## β-Si3N4(0001) (NH2: 6.0 nm⁻², NH: 6.0 nm⁻²), band of the antisymmetric N-H stretch of hydrogen-bonded NH2 bonded to Hf and Si (one mode per cell) at the reacting site after the step N-HfCl3* + N2H4 → N-HfCl2(NHNH2)* + HCl (earlier: HfCl4 binds at N-H and loses Cl as HCl), in-plane cell area of 1.5 nm²
r2SCAN+rVV10 results
remark: not checked against measurements; the product may have lower forms
infrared intensity (per cell, field normal to the surface): 0.1 km/mol